Calculated properties

At the r2SCAN level, Cu1 F6 Sn1 [P-1] shows a total magnetic moment per atom of 0.00 μB/atom. According to r2SCAN, Ca1 O3 V1 [C2/m] has a total magnetic moment per atom of 0.20 μB/atom. According to r2SCAN+rVV10, N1 Sr6 Zn1 [C2/m] has a total magnetic moment per atom of 0.13 μB/atom. At the r2SCAN level, Bi1 Gd1 O3 [Cm] shows a total magnetic moment per atom of 0.00 μB/atom. At the r2SCAN+U level, ZnV3O8 [Iba2] shows a total magnetic moment per atom of 0.08 μB/atom. At the r2SCAN+rVV10 level, Bi1 Cu1 Ti1 [Pmma] shows a total magnetic moment per atom of 0.24 μB/atom. According to r2SCAN, Ba3 Ir1 Mn2 O9 [R-3m] has a total magnetic moment per atom of 0.00 μB/atom. According to r2SCAN+U, m = 8 monophosphate tungsten bronze W4O10(PO4) has a total magnetic moment per atom of 0.05 μB/atom. At the r2SCAN+rVV10 level, NbSeS [R3m] shows a total magnetic moment per atom of 0.00 μB/atom. According to r2SCAN, AgPdZr2F11 [C2/m] has a total magnetic moment per atom of 0.00 μB/atom. At the r2SCAN+U+rVV10 level, SrMnI4 [C2/m] shows a total magnetic moment per atom of 0.00 μB/atom. According to r2SCAN, Gd4 O9 Sr3 [R3] has a total magnetic moment per atom of 0.00 μB/atom. At the r2SCAN+U level, Ba1 Mo2 O14 P4 [C2/c] shows a total magnetic moment per atom of 0.14 μB/atom. According to r2SCAN+rVV10, NbV2S6 [C2/m] has a total magnetic moment per atom of 0.29 μB/atom. At the r2SCAN+rVV10 level, Mo1 Nb1 S4 [Cmm2] shows a total magnetic moment per atom of 0.00 μB/atom. According to r2SCAN, Ba3YRu2O9 [P63/mmc] has a total magnetic moment per atom of 0.00 μB/atom. According to r2SCAN+rVV10, Ba6 N1 Pd1 [C2/m] has a total magnetic moment per atom of 0.07 μB/atom. At the r2SCAN level, Gd2Mo4O15 [P-1] shows a total magnetic moment per atom of 0.00 μB/atom. According to r2SCAN+rVV10, Cr1 Se4 Sn1 [C2/m] has a total magnetic moment per atom of 0.00 μB/atom. According to r2SCAN+U, Mn1 Na2 O7 P2 [P-1] has a total magnetic moment per atom of 0.00 μB/atom. At the r2SCAN level, O21 Ru6 Sr7 [R3] shows a total magnetic moment per atom of 0.12 μB/atom. At the r2SCAN+U level, Ba2 Co1 O4 [Pnma] shows a total magnetic moment per atom of 0.00 μB/atom. At the r2SCAN level, Cr3 N2 [R-3c] shows a total magnetic moment per atom of 0.42 μB/atom. At the r2SCAN level, Ba10Cu5O17 [P-1] shows a total magnetic moment per atom of 0.00 μB/atom.